Computed values

Calculations on KHCl2 (space group I4/mcm, tetragonal) (lattice parameters set to KHBr2 values) with HISS yield a theoretical direct gap Eg,dir of 7.004 eV.